Task: estimate the r²SCAN result for the Σ13 (320)[001] symmetric tilt grain boundary in fcc Cu (uniaxially strained along the GB normal at 0 K with no lateral relaxation, 50-site bicrystal, minimum width 3.6 Å, GB spacing 13 Å, kinetic-energy cutoff 450 eV, strain from the length of the clean bicrystal) (remark: not fully relaxed).
Answer: largest void radius at 18% strain (measured to the nearest nucleus) 2.8 angstrom and largest lateral slip between neighbouring atoms at 18% strain 1.7 angstrom